With r2SCAN+rVV10, we obtain for the columbite CaNb$_{2}$O$_{6}$(100)/TiO$_{2}$(101) (I4$_{1}$/amd) interface a work of separation of 0.562 J/m², a shortest distance across of 2.25 Å and an interface dipole of -1.59 eV.